self-consistent HSE06 on r²SCAN+rVV10 geometries run on a shorted capacitor of polar (Pca21) Hf0.5Zr0.5O2 (001) between N-ended MoN(0001) electrodes, 8 cation planes thick, ordered alloy, NiAs-type MoN strained to fit the film, abrupt single-domain model, polarization counted from cubic fluorite (remark: not checked against measurements; the electrode is strained by up to 8.1%; an electrode reconstructed; a hybrid is unreliable in the metal) finished: internal electric field along the film normal (positive along the polarization) = 4.2 MV/cm
TASK on r²SCAN+rVV10 geometries run on a shorted capacitor of polar (Pca21) ZrO2 (001) between RuAl(110) electrodes, 8 cation planes thick, CsCl-type RuAl strained to fit the film, abrupt single-domain model, polarization counted from cubic fluorite (remark: not checked against measurements) finished: internal electric field along the film normal (positive along the polarization) = 2.4 MV/cm
PBEsol on r²SCAN+rVV10 geometries run on short-circuited capacitor of tetragonal P4mm PbTiO3(001) with VN(001) electrodes, 16 cation planes thick, ending in TiO2 below and PbO above, rock-salt VN strained to fit the film, abrupt single-domain model, polarized away from the top interface (remark: not checked against measurements; the electrode is strained by up to 5.3%; sensitive to the k-mesh; carriers spilled into the film in r2SCAN+rVV10, so barriers and fields reflect a pinned band edge, not the interface) finished: internal electric field along the film normal (positive along the polarization) = -0.3 MV/cm
PBEsol on r²SCAN+rVV10 geometries run on TaN/Al0.86B0.14N/TaN stack in short circuit ((0001)-oriented wurtzite film, N-terminated (111) electrodes), film thickness 8 cation layers, ordered zigzag chains of the minor cation, B1-TaN constrained to the film's in-plane lattice, one domain (remark: not checked against measurements; an electrode reconstructed; an interface reacted) finished: internal electric field along the film normal (positive along the polarization) = 3.6 MV/cm
r²SCAN+rVV10 run on shorted MIM capacitor with a wurtzite Al0.67Sc0.33N(0001) dielectric and Pt(111) electrodes, 8 cation monolayers, zigzag cation ordering, fcc Pt electrodes strained to the film's in-plane lattice, abrupt single-domain, electrode metal of the first plane at the top interface swapped for Nb, P pointing from the top interface toward the bottom one (remark: not checked against measurements; an electrode reconstructed) finished: internal electric field along the film normal (positive along the polarization) = 8.3 MV/cm
TASK on r²SCAN+rVV10 geometries run on PbZr0.5Ti0.5O3(001) thin-film capacitor (polar tetragonal P4mm phase) with O-terminated IrO2(101) electrodes at zero bias (short circuit), 11 cation planes thick, ending in (Zr,Ti)O2, ordered alloy, rutile IrO2 strained to fit the film, abrupt single-domain model (remark: not checked against measurements; the electrode is strained by up to 5.9%; an electrode reconstructed) finished: internal electric field along the film normal (positive along the polarization) = -6.2 MV/cm
PBEsol on r²SCAN+rVV10 geometries run on shorted MIM capacitor with a wurtzite Al0.67Sc0.33N(0001) dielectric and Mo(110) electrodes, 8 cation planes thick, ordered alloy with zigzag chains of the rarer cation, bcc Mo strained to fit the film, abrupt single-domain model, with Ta in place of the metal of the electrode's first plane at its top interface, polarized away from the top interface (remark: not checked against measurements) finished: internal electric field along the film normal (positive along the polarization) = 3.7 MV/cm
LDA on r²SCAN+rVV10 geometries run on a shorted capacitor of wurtzite Al0.67Sc0.33N (0001) on Mo(110) and under Al(111), 8 cation planes thick, ordered alloy with zigzag chains of the rarer cation, bcc Mo and fcc Al strained to fit the film, abrupt single-domain model, polarized away from the top interface (remark: not checked against measurements; an electrode reconstructed) finished: internal electric field along the film normal (positive along the polarization) = 2.4 MV/cm
RPBE on r²SCAN+rVV10 geometries run on Al(001)/PbTiO3(001)/SrRuO3(001) capacitor, listed top to bottom, with SrO-ended SrRuO3 and tetragonal P4mm PbTiO3, in short circuit, 17 cation planes ending in TiO2, cubic perovskite SrRuO3 and fcc Al electrodes coherently matched to the film, abrupt single-domain model, P pointing from the top interface toward the bottom after self-switching from the opposite polarity (remark: not checked against measurements; an electrode reconstructed; carriers spilled into the film in r2SCAN+rVV10, so barriers and fields reflect a pinned band edge, not the interface) finished: internal electric field along the film normal (positive along the polarization) = 0.0 MV/cm
PBEsol on r²SCAN+rVV10 geometries run on P4mm PbZr0.5Ti0.5O3(001) ferroelectric capacitor with SrO-terminated SrVO3(001) top and bottom electrodes in short circuit, 17 cation layers thick, (Zr,Ti)O2-terminated, ordered alloy, cubic perovskite SrVO3 electrodes strained to the film, abrupt single-domain model (remark: not checked against measurements; sensitive to spin; carriers spilled into the film in r2SCAN+rVV10, so barriers and fields reflect a pinned band edge, not the interface) finished: internal electric field along the film normal (positive along the polarization) = -5.0 MV/cm
TASK on r²SCAN+rVV10 geometries run on a shorted capacitor of monoclinic (P21/c) HfO2 (001) between Ta-ended TaN(111) electrodes, 8 cation planes thick, clamped to the polar phase's lattice, twofold axis a along the polar phase's long axis, rock-salt TaN strained to fit the film, abrupt single-domain model (remark: not checked against measurements) finished: magnitude of the out-of-plane electric field in the film = 0.0 MV/cm
LDA on r²SCAN+rVV10 geometries run on TiN/AlN/TiN stack in short circuit ((0001)-oriented wurtzite film, Ti-terminated (111) electrodes), 8 cation planes thick, rock-salt TiN strained to fit the film, abrupt single-domain model, with 1/3 N added for each outermost cation at its top interface, polarized toward the top interface (remark: not checked against measurements) finished: internal electric field along the film normal (positive along the polarization) = 4.5 MV/cm
LDA on r²SCAN+rVV10 geometries run on (001)-oriented polar orthorhombic Hf0.5Zr0.5O2 (space group Pca2_1) between short-circuited titanium-terminated TiN(111) electrodes, 8 cation planes thick, ordered alloy, at +1% biaxial strain, rock-salt TiN strained to fit the film, abrupt single-domain model, polarization counted from cubic fluorite (remark: not checked against measurements) finished: internal electric field along the film normal (positive along the polarization) = -0.2 MV/cm
r²SCAN+rVV10 run on shorted capacitor of polar (Pca21) Hf0.5Zr0.5O2 (001) on Ti-ended TiN(111) and under W(110), 8 cation planes thick, ordered alloy, rock-salt TiN and bcc W strained to fit the film, abrupt single-domain model, polarization counted from cubic fluorite, polarized away from the top interface (remark: not checked against measurements; the film became distorted at an interface) finished: internal electric field along the film normal (positive along the polarization) = -5.8 MV/cm
RPBE on r²SCAN+rVV10 geometries run on short-circuited Mo(110)/Hf0.5Zr0.5O2(001)/Mo(110) capacitor with a polar Pca2_1 film, 8 cation planes thick, ordered alloy, bcc Mo strained to fit the film, abrupt single-domain model, polarization counted from cubic fluorite, with Zn in place of all the outermost cations and 1 O removed for each outermost cation at its top interface, polarized away from the top interface (remark: not checked against measurements) finished: internal electric field along the film normal (positive along the polarization) = -5.6 MV/cm
TASK on r²SCAN+rVV10 geometries run on RuAl(001)/PbTiO3(001)/RuAl(001) capacitor (P4mm film, Ru-terminated electrodes) under short-circuit boundary conditions, 16 cation planes, TiO2/PbO terminated (bottom/top), CsCl-type RuAl electrodes strained to the film, abrupt monodomain model, P pointing toward the top interface (remark: not checked against measurements; the electrode is strained by up to 8.0%) finished: internal electric field along the film normal (positive along the polarization) = -1.1 MV/cm
TASK on r²SCAN+rVV10 geometries run on MFM capacitor at 0 V (ferroelectric: tetragonal P4mm PbZr0.5Ti0.5O3 (001), both electrodes: Ir (001)), cation-plane thickness 17, (Zr,Ti)O2 terminations, ordered Zr-Ti alloy, fcc iridium electrodes strained to the film, idealized abrupt single-domain model (remark: not checked against measurements; carriers spilled into the film in r2SCAN+rVV10, so barriers and fields reflect a pinned band edge, not the interface) finished: internal electric field along the film normal (positive along the polarization) = -4.3 MV/cm
PBEsol on r²SCAN+rVV10 geometries run on (001)-oriented polar orthorhombic Hf0.5Zr0.5O2 (space group Pca2_1) between short-circuited tantalum-terminated TaN(111) electrodes, ordered alloy slab spanning 8 cation planes, NaCl-structure TaN constrained to the film's in-plane lattice, one domain, abrupt interfaces, 1/2 extra fluorine per outermost cation at the top interface, P referenced to cubic fluorite and pointing away from that interface (remark: not checked against measurements; an electrode reconstructed) finished: internal electric field along the film normal (positive along the polarization) = 2.4 MV/cm
PBEsol on r²SCAN+rVV10 geometries run on TaC(110)/wz-AlN(0001)/TaC(110) stack in short circuit, 8 cation layers thick, rock-salt TaC strained to match the film, abrupt interfaces, single domain (remark: not checked against measurements; an electrode reconstructed) finished: internal electric field along the film normal (positive along the polarization) = -0.5 MV/cm
r²SCAN+rVV10 run on shorted Zn0.67Mg0.33O thin-film capacitor (wurtzite structure, (0001) orientation) with ZrB2(0001) electrodes terminated by zirconium, 8 cation monolayers, ordered supercell with zigzag chains of the less abundant cation, AlB2-type ZrB2 strained to match the film in-plane, single-domain (remark: not checked against measurements; an interface reacted; sensitive to the k-mesh; carriers spilled into the film in r2SCAN+rVV10, so barriers and fields reflect a pinned band edge, not the interface) finished: internal electric field along the film normal (positive along the polarization) = 5.6 MV/cm
LDA on r²SCAN+rVV10 geometries run on shorted MIM capacitor with a wurtzite Al0.67Sc0.33N(0001) dielectric and Au(001) electrodes, monodomain ferroelectric 8 cation layers thick, fcc Au strained to be commensurate with it, less abundant cation ordered into zigzag chains, sharp interfaces (remark: not checked against measurements) finished: internal electric field along the film normal (positive along the polarization) = -3.3 MV/cm
r²SCAN+rVV10 run on MFM capacitor at 0 V (ferroelectric: tetragonal P4mm PbTiO3 (001), both electrodes: Au (001)), 16 cation-plane slab terminated by TiO2 at the bottom and PbO at the top, Au electrodes (fcc) strained in-plane to the film, abrupt interfaces, single domain, P up (away from the bottom interface) (remark: not checked against measurements; the electrode is strained by up to 5.7%) finished: internal electric field along the film normal (positive along the polarization) = -2.6 MV/cm
r²SCAN+rVV10 run on NiSi2(001)/Pca2_1-HfO2(001)/NiSi2(001) junction in short circuit with Si termination of both electrodes, film thickness 8 cation planes, fluorite-structured NiSi2 strained in-plane to match the film, atomically sharp interfaces, single-domain state, P measured from cubic fluorite (remark: not checked against measurements; the electrode is strained by up to 6.7%; an electrode reconstructed) finished: internal electric field along the film normal (positive along the polarization) = -1.2 MV/cm
PBEsol on r²SCAN+rVV10 geometries run on shorted MIM capacitor with a wurtzite Al0.67Sc0.33N(0001) dielectric and Ni(111) electrodes, monodomain ferroelectric 8 cation layers thick, fcc Ni strained to be commensurate with it, less abundant cation ordered into zigzag chains, sharp interfaces (remark: not checked against measurements) finished: internal electric field along the film normal (positive along the polarization) = 0.6 MV/cm